Computed values

Al2Sc (Fd-3m, No. 227), chemical (antisite) disorder, long-range order parameter 0.01, where 1 is ordered and 0 random / DFT (PBEsol) (remark: the lattice partly rebuilt itself on relaxing; a cell changed shape, which a film might not allow) / typical Sc–Sc NN distance: 3.11 Å / typical dNN(Sc→Al): 2.81 Å / typical Al–Al NN distance: 2.64 Å